DFT results

B3ReU (P63/mmc, no. 194) (under biaxial strain of +3.6% in the (0001) plane, other dimensions fixed) was studied in mBEEF, where its mean density of states in a window of roughly ±0.2 eV centred on EF equals 0.841 states/eV per atom, its E_strain equals 59.87 meV/atom and its average of the two in-plane principal stresses (tension taken as positive) equals 22.30 GPa.
Hf2Nb3MoN6 (Amm2) (-2% biaxial strain in the (001) plane) was studied in HSE, where its computed electronic band gap equals 0.0 eV.
Within GGA-PBEsol, Cu5Ta (C2/m, no. 12) is found to have a cell volume per atom of 13 Å^3/atom.
SrScAg2Ga2 (P-3m1) (+0.75% uniaxial strain along [0001]) was studied in HSE, where its mean density of states in a window of roughly ±0.2 eV centred on EF equals 0.366 states/eV per atom, its E_strain equals 0.365 meV/atom and its uniaxial stress (+ tensile, − compressive) equals 0.688 GPa.
Ni8As2P (C2/m) was studied in PBEsol+DMFT, where its largest lasting magnetic moment of any d shell in the paramagnetic regime equals 0.067 μ_B, its maximum instantaneous local moment of a d shell equals 0.991 μ_B and its QP mass enhancement equals 1.382.
Within rev-vdW-DF2, Zr2WSi2 (P4/mbm) (+1.6% biaxial strain in the (001) plane) is found to have a mean density of states in a window of roughly ±0.2 eV centred on EF of 0.341 states/eV per atom, an E_strain of 8.910 meV/atom and an average of the two in-plane principal stresses (tension taken as positive) of 5.156 GPa.
Within PBEsol+SOC, half-Heusler BiNiTb is found to have a mean density of states in a window of roughly ±0.2 eV centred on EF of 2.739 states/eV per atom, a largest atomic spin magnetic moment of 5.710 μ_B and a maximum on-site orbital magnetic moment (absolute value) of 1.682 μ_B.
Within GGA-PBEsol, Mo13Nb3 (Amm2, no. 38) is found to have a formation energy from the elements of -0.1 eV per atom.
Within MS-PBEl, ZnSe (Fm-3m) is found to have a mean density of states in a window of roughly ±0.2 eV centred on EF of 0.327 states/eV per atom and a mean magnitude of the group velocity on the Fermi surface of 4.491 10⁵ m/s.
Within r²SCAN, As2In6N3Sb (Cm, no. 8) is found to have an In-site bond distance averaged over the first neighbor shell of 2.238 Å.
Within EV93, CaGa4O7 (C2/c, no. 15) (+1.5% strain along the [010] axis, no transverse cell relaxation) is found to have a computed electronic band gap of 3.1 eV.
Within r²SCAN, tetragonal CsO2 (biaxial ε∥ = +1.2%, (001) plane) (remark: doubtful: the average over energy may be far from the value at the Fermi level itself, and can even change the other way) is found to have a mean density of states in a window of roughly ±0.2 eV centred on EF of 2.324 states/eV per atom.
Cd2PbSe4Sn (C2, no. 5) was studied in r²SCAN, where its density ρ equals 7.011 g/cc, its average nearest-neighbor distance ⟨dNN⟩ equals 2.873 Å, its lattice constant a equals 8.363 Å, its cell length b equals 16.68 Å, its c-axis lattice parameter equals 7.206 Å and its β (conventional cell) equals 125.2 °.
Within GGA-PBEsol, Ga5MoNiTi (Pmm2, no. 25) is found to have a reflectance at 589 nm of 47.14 %, a 589 nm refractive index of 3.654, a k at 589 nm of 2.448, a 193 nm refractive index of 1.442 and a k at 193 nm of 3.179.
Within HSE, CoNi8Pt2 (C2/m, no. 12) (under biaxial strain of +1% in the (010) plane, other dimensions fixed) is found to have a magnetic moment per atom of 0.9 Bohr magnetons per atom.
Within PET-OMAD-S+D3(BJ) (machine-learned potential), Ga3InS4 (R3m, no. 160) is found to have a cell volume per atom of 21 Å^3/atom.